Computed values

Q: What does ωB97M-V/SMD//B3LYP-D4 with 12 explicit outer waters give for aqueous-phase [SrCl(OH)(H2O)5] (pent. bipyramidal, mult. = 1)?
A: The total intrinsic atomic orbital charge on the outer waters is -0.03 e.

Q: What does ωB97M-V/SMD//B3LYP-D4 with 12 explicit outer waters give for the dication [Zr(C2H5NO2)(OH)2(H2O)4]²⁺ in water (dodecahedral, singlet, ligand bound by 2 carboxyl O, protonated at amine N; ligand, in any protonation state: glycinate)?
A: The total intrinsic atomic orbital charge on the outer waters is 0.52 e.

Task: estimate the ωB97M-V/SMD//B3LYP-D4 with 12 explicit outer waters result for aqueous [Al(C6H5O7)(OH)(H2O)2]⁻ (octahedral, singlet, ligand bound by 1 alcohol OH and 2 carboxyl O, protonated at coordinated alcohol O; ligand, in any protonation state: citrate).
Answer: total intrinsic atomic orbital charge on the outer waters -0.18 e

Task: estimate the ωB97M-V/SMD//B3LYP-D4 with 12 explicit outer waters result for the dication [Co(C5H5N)(H2O)5]²⁺ in water (octahedral, quartet, ligand bound by 1 ring N; ligand, in any protonation state: pyridine).
Answer: total intrinsic atomic orbital charge on the outer waters 0.50 e

Q: What does ωB97M-V/SMD//B3LYP-D4 with 12 explicit outer waters give for [MoF2(OH)4]²⁻ dissolved in water (S = 1 state in an octahedral environment)?
A: The total intrinsic atomic orbital charge on the outer waters is -0.57 e.

Task: estimate the ωB97M-V/SMD//B3LYP-D4 with 12 explicit outer waters result for [Cd(C2H3O2)(H2O)5]⁺(aq) (octahedral, singlet, ligand bound by 1 carboxyl O; ligand, in any protonation state: acetate).
Answer: total intrinsic atomic orbital charge on the outer waters 0.30 e

Task: estimate the ωB97M-V/SMD//B3LYP-D4 with 12 explicit outer waters result for aqueous [Ru(N2H4)(H2O)5]³⁺ (octahedral, doublet, ligand bound by 1 amine N; ligand, in any protonation state: hydrazine).
Answer: total intrinsic atomic orbital charge on the outer waters 0.82 e

Q: What does ωB97M-V/SMD//B3LYP-D4 with 12 explicit outer waters give for [TiOCl4(H2O)]²⁻ dissolved in water (octahedral, spin multiplicity 1)?
A: The total intrinsic atomic orbital charge on the outer waters is -0.28 e.

Task: estimate the ωB97M-V/SMD//B3LYP-D4 with 12 explicit outer waters result for [WO2(C4H4O6)(OH)]- (solvent: water) (octahedral, singlet, ligand bound by 1 alcohol O and 2 carboxyl O, protonated at alcohol O and carboxyl O; ligand, in any protonation state: L-tartrate).
Answer: total intrinsic atomic orbital charge on the outer waters -0.06 e

Task: estimate the ωB97M-V/SMD//B3LYP-D4 with 12 explicit outer waters result for the dication [Cr(NH3)4(OH)(H2O)]²⁺ in water (oct., spin mult. 4).
Answer: total intrinsic atomic orbital charge on the outer waters 0.21 e

Task: estimate the ωB97M-V/SMD//B3LYP-D4 with 12 explicit outer waters result for aqueous [Co(NH3)4(OH)(H2O)]²⁺ (octahedral, singlet).
Answer: total intrinsic atomic orbital charge on the outer waters 0.13 e

Task: estimate the ωB97M-V/SMD//B3LYP-D4 with 12 explicit outer waters result for aqueous-phase [In(C3H4N2)(H2O)5]3+ (octahedral, singlet, ligand bound by 1 ring N, protonated at ring N; ligand, in any protonation state: pyrazole).
Answer: total intrinsic atomic orbital charge on the outer waters 0.82 e

Task: estimate the ωB97M-V/SMD//B3LYP-D4 with 12 explicit outer waters result for [VF5(H2O)]²⁻ dissolved in water (S = 1 state in an octahedral environment).
Answer: total intrinsic atomic orbital charge on the outer waters -0.42 e

Task: estimate the ωB97M-V/SMD//B3LYP-D4 with 12 explicit outer waters result for [Zn(NH3)(OH)(H2O)4]⁺(aq) (octahedral, spin multiplicity 1).
Answer: total intrinsic atomic orbital charge on the outer waters 0.15 e

Task: estimate the ωB97M-V/SMD//B3LYP-D4 with 12 explicit outer waters result for [BF2(OH)2]- (solvent: water) (tetrahedral geometry, singlet state).
Answer: total intrinsic atomic orbital charge on the outer waters -0.19 e

Task: estimate the ωB97M-V/SMD//B3LYP-D4 with 12 explicit outer waters result for aqueous-phase [Ba(HO2)(OH)(H2O)5] (capped octahedral, singlet, ligand bound by 1 O, protonated at O; ligand, in any protonation state: peroxide).
Answer: total intrinsic atomic orbital charge on the outer waters -0.13 e

Task: estimate the ωB97M-V/SMD//B3LYP-D4 with 12 explicit outer waters result for [Au(S2O3)(H2O)]- (solvent: water) (linear, singlet, ligand bound by 1 S; ligand, in any protonation state: thiosulfate).
Answer: total intrinsic atomic orbital charge on the outer waters -0.19 e

Q: What does ωB97M-V/SMD//B3LYP-D4 with 12 explicit outer waters give for [Co(HO2)(H2O)5]⁺(aq) (octahedral, quartet, ligand bound by 1 O, protonated at O; ligand, in any protonation state: peroxide)?
A: The total intrinsic atomic orbital charge on the outer waters is 0.30 e.

Task: estimate the ωB97M-V/SMD//B3LYP-D4 with 12 explicit outer waters result for aqueous-phase [Zn(C2O4)(H2O)4] (octahedral, singlet, ligand bound by 2 carboxyl O; ligand, in any protonation state: oxalate).
Answer: total intrinsic atomic orbital charge on the outer waters 0.09 e

Q: What does ωB97M-V/SMD//B3LYP-D4 with 12 explicit outer waters give for aqueous-phase [Cr(C2H8N2)(H2O)4]3+ (octahedral, quartet, ligand bound by 2 amine N; ligand, in any protonation state: ethylenediamine)?
A: The total intrinsic atomic orbital charge on the outer waters is 0.75 e.

Q: What does ωB97M-V/SMD//B3LYP-D4 with 12 explicit outer waters give for the dication [Ru(C3H4N2)(H2O)5]²⁺ in water (octahedral, singlet, ligand bound by 1 ring N, protonated at ring N; ligand, in any protonation state: pyrazole)?
A: The total intrinsic atomic orbital charge on the outer waters is 0.52 e.

Q: What does ωB97M-V/SMD//B3LYP-D4 with 12 explicit outer waters give for [MoO3(C2H5O2)]- (solvent: water) (trigonal bipyramidal, singlet, ligand bound by 1 alcohol O and 1 alcohol OH, protonated at coordinated alcohol O; ligand, in any protonation state: ethylene glycol)?
A: The total intrinsic atomic orbital charge on the outer waters is -0.30 e.

Q: What does ωB97M-V/SMD//B3LYP-D4 with 12 explicit outer waters give for [Ru(C2H3O2)(OH)(H2O)4]⁺(aq) (octahedral, doublet, ligand bound by 1 carboxyl O; ligand, in any protonation state: acetate)?
A: The total intrinsic atomic orbital charge on the outer waters is 0.32 e.

Task: estimate the ωB97M-V/SMD//B3LYP-D4 with 12 explicit outer waters result for aqueous-phase [NbO(C2H4NO2)(OH)2(H2O)] (octahedral, singlet, ligand bound by 1 amine N and 1 carboxyl O; ligand, in any protonation state: glycinate).
Answer: total intrinsic atomic orbital charge on the outer waters 0.01 e

Q: What does ωB97M-V/SMD//B3LYP-D4 with 12 explicit outer waters give for aqueous-phase [Zn(H2PO4)2(H2O)3] (trigonal bipyramidal, singlet, ligand bound by 2 phosphoryl O, protonated at phosphoryl O ×4; ligand, in any protonation state: phosphate)?
A: The total intrinsic atomic orbital charge on the outer waters is 0.19 e.

Q: What does ωB97M-V/SMD//B3LYP-D4 with 12 explicit outer waters give for aqueous-phase [Ge(C2H3O2)(OH)3(H2O)] (trigonal bipyramidal, singlet, ligand bound by 1 carboxyl O; ligand, in any protonation state: acetate)?
A: The total intrinsic atomic orbital charge on the outer waters is 0.08 e.

Q: What does ωB97M-V/SMD//B3LYP-D4 with 12 explicit outer waters give for the dication [In(NCS)(H2O)5]²⁺ in water (octahedral, singlet, ligand bound by 1 N; ligand, in any protonation state: thiocyanate)?
A: The total intrinsic atomic orbital charge on the outer waters is 0.76 e.

Q: What does ωB97M-V/SMD//B3LYP-D4 with 12 explicit outer waters give for aqueous [Al(NH2OH)(H2O)5]³⁺ (octahedral, singlet, ligand bound by 1 O on N, protonated at amine N; ligand, in any protonation state: hydroxylamine)?
A: The total intrinsic atomic orbital charge on the outer waters is 0.86 e.

Q: What does ωB97M-V/SMD//B3LYP-D4 with 12 explicit outer waters give for aqueous [ScF4(H2O)2]⁻ (octahedral, singlet)?
A: The total intrinsic atomic orbital charge on the outer waters is -0.03 e.

Task: estimate the ωB97M-V/SMD//B3LYP-D4 with 12 explicit outer waters result for aqueous [InF3(H2O)3] (octahedral, singlet).
Answer: total intrinsic atomic orbital charge on the outer waters 0.19 e

Task: estimate the ωB97M-V/SMD//B3LYP-D4 with 12 explicit outer waters result for [GeCl4(OH)2]²⁻ dissolved in water (octahedral, spin multiplicity 1) (remark: a species often fell apart among outer waters).
Answer: total intrinsic atomic orbital charge on the outer waters -0.41 e

Q: What does ωB97M-V/SMD//B3LYP-D4 with 12 explicit outer waters give for aqueous [Zr(C3H3O4)(OH)(H2O)5]²⁺ (dodecahedral, singlet, ligand bound by 2 carboxyl O, protonated at carboxyl O; ligand, in any protonation state: malonate)?
A: The total intrinsic atomic orbital charge on the outer waters is 0.60 e.